{"formula": "GeSi5", "sg": "Imm2, no. 44", "case": "pressure: 6 GPa", "xc": "TASK", "computed smallest direct gap [eV]": 1.482}
{"formula": "alpha-bismuth triborate", "xc": "DFT (PBEsol)", "computed smallest direct gap [eV]": 4.339}
{"formula": "ordered Ta2W0.5Mo0.5", "sg": "Amm2, no. 38", "xc": "EAM (force field)", "shear modulus (Hill average) [GPa]": 85.44, "Young's modulus (Hill average) [GPa]": 226.3, "highest zone-centre vibration of the computed cell [cm⁻¹]": 209.2, "energy of mixing from W5Mo and Ta5Mo in the Cmmm structure [meV/atom]": -5.613, "Poisson's ratio (Hill average)": 0.325, "longitudinal speed of sound in a polycrystal [km/s]": 4.509}
{"formula": "In2Cu", "sg": "Fm-3m, no. 225", "xc": "DFT-LDA", "remark": "without LO-TO splitting", "highest zone-center phonon [cm-1]": 166}
{"formula": "W2ZrS2Se4", "sg": "C2, no. 5", "xc": "rVV10", "remark": "without LO-TO splitting", "highest zone-center phonon [cm-1]": 362}
{"formula": "B2 PdMn", "case": "+1.2% biaxial strain parallel to (001)", "xc": "MACE-MPA-0 (machine-learned potential)", "remark": "not the ground state; without LO-TO splitting", "highest zone-center phonon [cm-1]": 184}
{"formula": "Mo4V", "sg": "R-3m, no. 166", "xc": "HSE06 hybrid DFT", "remark": "doubtful: it includes the strain energy of another functional's geometry", "formation energy [eV/atom]": -0.10}
{"formula": "Ca2IrRhAg", "sg": "Cm", "xc": "r2SCAN meta-GGA", "volume [Å³/atom]": 21.2}
{"formula": "Hg3CdSeTe3", "sg": "R3m, no. 160", "xc": "N12", "computed band gap [eV]": 0.00}
{"formula": "SnHgPbZnS4", "sg": "Pmm2, no. 25", "xc": "MS0", "remark": "doubtful: it includes the strain energy of another functional's geometry", "formation energy [eV/atom]": -0.26}
{"formula": "Al3AgY4", "sg": "Pmmm, no. 47", "xc": "SOGGA", "formation energy [eV/atom]": -0.39}
{"formula": "W2MoHf3N6", "sg": "R32, no. 155", "xc": "r²SCAN+SOC", "volume [Å³/atom]": 12.6}
{"formula": "GaSc2P", "sg": "Cmcm, no. 63", "xc": "LAK", "density of states within about 0.2 eV of the Fermi level [states/eV per atom]": 0.482}
{"formula": "ZrSiC2", "sg": "P3m1, no. 156", "case": "pressure: 7.5 GPa", "xc": "DFT (PBEsol)", "lowest optical phonon at the zone centre (negative if imaginary) [cm⁻¹]": 162.7, "mean lattice thermal conductivity at 300 K [W/(m K)]": 35.16, "lattice thermal conductivity across the c axis at 300 K [W/(m K)]": 44.21, "mean lattice thermal conductivity at 300 K with a single isotope of each element [W/(m K)]": 36.85}
{"formula": "Hg2ZnCdSTe3", "sg": "Amm2, no. 38", "xc": "DFT (PBEsol)", "formation energy [eV/atom]": -0.29}
{"formula": "SnGe3SeTe3", "sg": "Pm, no. 6", "case": "-1% biaxial strain parallel to (001)", "xc": "DFT-LDA", "computed band gap [eV]": 0.00}
{"formula": "Sn2HfS5Se", "sg": "Cm, no. 8", "case": "-4.5% [001] uniaxial strain, lateral dimensions fixed", "xc": "r²SCAN+D3(BJ)", "energy relative to the unstrained cell [meV/atom]": 10.08, "uniaxial stress, positive in tension [GPa]": -3.311}
{"formula": "AlGaInP3", "sg": "Pmm2, no. 25", "xc": "r2SCAN meta-GGA", "hole mass (harmonic mean over directions) [m_e]": 0.295}
{"formula": "CdB2O4 (cadmium metaborate)", "sg": "Cccm, no. 66", "xc": "r2SCAN meta-GGA", "density [g/cm³]": 5.009, "mean distance to the nearest neighbour [Å]": 1.605, "lattice constant a [Å]": 4.035, "lattice constant b [Å]": 8.060, "lattice constant c [Å]": 8.074, "mean distance from the Cd site to its 8 nearest neighbours [Å]": 2.433}
{"formula": "Pd2RbCs3Te3Se", "sg": "P1, no. 1", "xc": "DFT (PBEsol)", "remark": "doubtful", "static dielectric constant": 11.0}
{"formula": "Al2Ga5P3Sb4", "sg": "R3m, no. 160", "case": "pressure: 1.5 GPa", "xc": "PET-OMAD-S+D3(BJ) (machine-learned potential)", "remark": "without LO-TO splitting", "highest zone-center phonon [cm-1]": 445}
{"formula": "K2ThBr6", "sg": "P-31m", "case": "+2% uniaxial strain along [11-20]", "xc": "HSEsol", "computed smallest direct gap [eV]": 5.636}
{"formula": "HgFe2Y3", "sg": "P4/mmm, no. 123", "xc": "TASK", "remark": "not the ground state", "density of states within about 0.2 eV of the Fermi level [states/eV per atom]": 1.186, "spin polarisation near the Fermi level [%]": -53.94, "largest spin moment on one atom [μB]": 2.757}
{"formula": "K2RbCsS2", "sg": "P4mm, no. 99", "xc": "DFT (PBEsol)", "highest zone-centre vibration of the computed cell [cm⁻¹]": 191.7}
{"formula": "Al2NiTi", "sg": "P4/mmm, no. 123", "xc": "HSE06 hybrid DFT", "computed band gap [eV]": 0.00}
{"formula": "AgAuNi2", "sg": "Fm-3m, no. 225", "case": "constrained to the Ni2AuSn lattice", "xc": "r2SCAN meta-GGA", "density of states within about 0.2 eV of the Fermi level [states/eV per atom]": 1.159, "mean Fermi velocity [10⁵ m/s]": 2.304, "spin polarisation near the Fermi level [%]": -72.17, "largest spin moment on one atom [μB]": 0.445}
{"formula": "PtCoH6", "sg": "R-3, no. 148", "xc": "r2SCAN meta-GGA", "lowest optical phonon at the zone centre (negative if imaginary) [cm⁻¹]": 168.9}
{"formula": "ordered Mg0.5Cd0.5O", "sg": "R-3m, no. 166", "xc": "r2SCAN meta-GGA", "lowest optical phonon at the zone centre (negative if imaginary) [cm⁻¹]": 161.7, "mean lattice thermal conductivity at 300 K [W/(m K)]": 8.931, "lattice thermal conductivity across the c axis at 300 K [W/(m K)]": 9.148, "lattice thermal conductivity along the c axis at 300 K [W/(m K)]": 8.498, "mean lattice thermal conductivity at 300 K with a single isotope of each element [W/(m K)]": 9.194}
{"formula": "Zn2C", "sg": "P63/mmc, no. 194", "xc": "DFT (PBEsol)", "remark": "without LO-TO splitting", "highest zone-center phonon [cm-1]": 454}
{"formula": "rhombohedral lanthanum ferrite", "case": "-2.4% biaxial strain parallel to (0001)", "xc": "PBEsol+SOC", "computed band gap [eV]": 0.00}
{"formula": "ordered Ba0.5Ca0.5Si2", "sg": "P-3m1, no. 164", "xc": "DFT (PBEsol)", "formation energy [eV/atom]": -0.42}
{"formula": "RbClF2", "sg": "R-3m, no. 166", "xc": "PET-MAD-S 1.6 (machine-learned potential)", "lowest optical phonon at the zone centre (negative if imaginary) [cm⁻¹]": 63.75}